Calculated properties

## ordered Zr0.5Ti0.5O2 (#47), -1.2% axial strain in the [010] direction
LDA results
remark: doubtful
electron effective mass: 0.90 m₀

## LiLu2NbO6 (P21/c), +1.6% biaxial strain in the (010) plane
GGA-PBEsol results
remark: doubtful
reciprocal of the direction-averaged inverse hole effective mass: 2.208 m₀

## Zn2SbTi3O8 (#166), (10-10) in-plane biaxial strain of -1%
r2SCAN+SOC results
density of electronic states g(E) within roughly 0.4 eV on either side of the Fermi level: 0.359 states/eV per atom

## Al3AsSeS2 (#8)
r2SCAN+rVV10 results
formation enthalpy: -0.43 eV/atom